With GGA-PBEsol, we obtain for a (11-20)-oriented anti-CdCl2-type diyttrium carbide surface (5.3 Å film) a surface formation energy of 1.51 J/m². With MS0, we obtain for the (11-20) surface of NbMoN (P3m1) (4.6 Å film) (remark: doubtful: it includes the strain energy of another functional's geometry) a surface formation energy of 2.30 J/m².